Calculated properties

According to derived from a search for surface states (r²SCAN), BeSi4O9 [P4_2] (remark: may differ on a face or cut of like energy; a learned potential puts a cut that couldn't be used 0.79 J/m² lower) has a share of the crystal's semilocal gap that the face keeps of 43 %.
According to HSE06, Sc2TeO6 [P321] has a calculated band gap of 4.96 eV.
According to r²SCAN, barium rhodium palladium germanide (BaRhPdGe2) [F222] has a calculated band gap of 0.00 eV.
At the r²SCANh level, GaZn7Cu16BiGe7S32 [P1] shows a density of 4.51 g/cm³ and an energy above competing phases of 21 meV/atom.
At the r²SCAN level, chromium titanium nitride (CrTi2N3) [C2/m] shows a formation energy of -1.53 eV/atom.
According to r²SCAN, H_i in TaGeAs [Pnma] has a binding energy of one added H atom of -1.27 eV, a volume that one added H atom takes up of 6.1 Å³ and a change of the cell's net moment with one H atom added of 0.00 μB.
At the HSE06 level, Zn2P2S6 [C2/c] shows a calculated band gap of 3.74 eV. Experimentally, Zn2P2S6 (C2/m) has an optical gap of 3.4 eV.
At the r²SCAN+rVV10 level, the (10-1) surface of Pr3NiTe [P21/m] (no spin) shows a work function of 3.13 eV.
At the r²SCAN level, YB3O6 [P63/mmc] shows a shear modulus of 17 GPa and a Young's modulus of 48 GPa.
At the r²SCAN level, magnesium platinum molybdenum oxide (MgPtMoO6) [P-42_1m] shows a formation energy of -1.81 eV/atom.
At the HSE06 level, Al5BeMg9Cu5Te20 [I-4] shows a calculated band gap of 2.64 eV.
According to r²SCAN, against HSE06's band edges, Sb_Te in Be5Te4Se [I-4] has a defect's donor level, below the conduction-band bottom of 2.42 eV, a defect's acceptor level, above the valence-band top of 0.45 eV, a defect's deepest level, from the nearer band edge of 0.45 eV, a peak of the defect's emission of 2.18 eV and a defect's classical barrier to capture of 7.31 eV.
According to HSE06, strontium aluminum telluride (SrAl2Te4) [I422] has a complexity factor of the holes in HSE06 of 1.5, a hole mass in HSE06, in the lightest direction of 0.25 mₑ, a hole mass in HSE06, in the heaviest direction of 1.24 mₑ, a least vertical distance from the holes' band to the next, near its edge, in HSE06 of 0.17 eV, an assured complexity factor of the holes in HSE06 of 1.5 and an assured density-of-states mass of the holes in HSE06 of 0.70 mₑ.
At the r²SCAN level, copper niobium oxide (Cu3Nb4O12) [Im-3] shows a volume of 11.3 Å³/atom.
At the PBEsol level, ZrGeSi(130) surface [Cmcm] shows a surface energy of 1.61 J/m2.
At the HSE06 level, rubidium barium niobium oxide (RbBa3NbO6) [R-3c] shows a calculated least direct gap of 4.84 eV.
According to r²SCAN, KMoO4H [P2_1/c] has a formation energy of -1.94 eV/atom.
According to r²SCAN, scandium mercury boride (Sc2HgB3) [P-3m1] has a magnetic moment of 0.00 μB/atom.
At the HSE06 level, Na2Si4O9 [P-42_1m] shows a calculated least direct gap of 6.31 eV.
At the r²SCAN level, Ir4Y3Ca3Ge2Si4 [Amm2] shows a density of 7.48 g/cm³, a cohesive energy of 5.56 eV/atom and a states at Fermi level of 0.282 per eV per atom.
According to r²SCAN, Ru4Pt3 [I4/mmm] has a density of 16.45 g/cm³, an energy above competing phases of 1 meV/atom, a cohesive energy of 6.06 eV/atom and a states at Fermi level of 0.75 per eV per atom.
At the r²SCAN+U level, the (010) surface of Cu2Ti5O11 [P1] (on: cation) shows an adsorption energy of CO on a metal or metalloid ion of -0.88 eV, an adsorption energy of H2O on a metal or metalloid ion of -0.97 eV and an adsorption energy of CO on a metal or metalloid ion less that of H2O of 0.09 eV.
At the r²SCAN level, He_i in Zr3AsN3 [P-31m] shows a binding energy of one added He atom of -0.35 eV, a volume that one added He atom takes up of 0.9 Å³ and a change of the cell's net moment with one He atom added of 0.00 μB.
At the r²SCAN level, W3TeS5 [P-62m] shows an electronic permittivity by r2SCAN of 11.23.
At the HSE06 level, X1-Er2SiO5 (remark: 4f levels left out) shows a calculated least direct gap of 6.73 eV and a calculated band gap with spin-orbit coupling of 6.51 eV.
At the r²SCAN level, Sc12Co2OsSnSi2 [Immm] shows a density of 4.66 g/cm³, an energy above competing phases of -12 meV/atom, a cohesive energy of 4.88 eV/atom and a states at Fermi level of 0.33 per eV per atom.
At the r²SCAN+rVV10 level, Cs3SbSe3(211) surface [P2_13] (remark: perhaps lowered by a distortion) shows a surface energy of 0.30 J/m2.
At the r²SCAN level, sodium neodymium sulfide (NaNdS2) [R-3m] shows a shear modulus of 29 GPa and a Young's modulus of 72 GPa.
At the HSE06 level, strontium magnesium oxide (SrMgO2) [P6_3/mmc] shows a calculated band gap of 4.82 eV.
According to r²SCAN, Au16Zr36C18PS [Pm] has a volume of 16.9 Å³/atom.
According to r²SCAN, palladium zinc silicide (Pd9Zn8Si2) [P4/mmm] has a magnetic moment of 0.00 μB/atom.
At the r²SCAN+rVV10 level, intermetallic InAlBi2 [I-42d] shows a density of 6.70 g/cm³, an energy above competing phases of 13 meV/atom, a cohesive energy of 2.88 eV/atom and a states at Fermi level of 0.00 per eV per atom.